Simulation summary

| formula | symmetry | system | method | remark | result |
|---|---|---|---|---|---|
| Sr4TaSbN2O6 | Amm2 | - | GGA-PBEsol | - | median energy of the optical transitions 7.547 eV |
| Ga6P2AsSb3 | P3m1 | - | rMGGAC | - | median energy of the optical transitions 4.544 eV |
| MgAg2GeSe4 | Fmm2 | - | HSE | - | median energy of the optical transitions 6.010 eV; energy relative to the I-4 order 19.46 meV/atom |
| CaSiF6 | R-3 | +1% uniaxial strain along [0001] | r²SCAN | doubtful: it relaxed to a cell whose proportions differ from the given one's by over 8% | median energy of the optical transitions 18.30 eV; energy relative to the unstrained cell 0.222 meV/atom; uniaxial stress, positive in tension 0.430 GPa |
| Ta3SBr7 | Cm | +3% uniaxial strain along [010], other dimensions held | OFR2 | - | median energy of the optical transitions 4.755 eV |
| CoSnTe | P2_1/c | - | r²SCAN | - | median energy of the optical transitions 2.100 eV |
| LaSO | Cmce | - | TASK | - | median energy of the optical transitions 8.461 eV |
| MgAsP | C222 | - | AK13 | - | median energy of the optical transitions 5.085 eV |
| Sc6TeO12 | R-3 | at 4 GPa | GGA-PBEsol | - | median energy of the optical transitions 8.080 eV |
| GaAlS3 | Cmc21 | - | r²SCAN+D3(BJ) | - | median energy of the optical transitions 6.896 eV |
| Cd2SnSSe2 | P-3m1 | - | mTASK | - | median energy of the optical transitions 4.136 eV |
| Sc2In2P3F3 | C2 | - | mTASK | - | median energy of the optical transitions 4.754 eV |
| HfSn4S4Se6 | P3m1 | +2% biaxial strain in the (0001) plane, other dimensions held | r²SCAN+D3(BJ) | - | median energy of the optical transitions 4.877 eV; energy relative to the unstrained cell 8.942 meV/atom; mean in-plane stress, positive in tension 2.841 GPa |
| BeCu2GeS4 | Fmm2 | - | r²SCAN | - | median energy of the optical transitions 5.517 eV; energy relative to the I-4 order 27.61 meV/atom |
| C5N4 | R3c | - | HSE06+BSE | - | median energy of the optical transitions 10.49 eV |
| BaSn2O3 | C2/c | at 2 GPa | r²SCAN | - | median energy of the optical transitions 4.930 eV |